HISS predicts that CdCu5As2S6Se2 [Pm] (far pair) has a density of electronic states g(E) within roughly 0.4 eV on either side of the Fermi level of 0.184 states/eV per atom.
DFT-PBEsol gives Sn5Se6 (tin selenide) [C2/m, no. 12] an atomic volume of 26.8 Å^3/atom.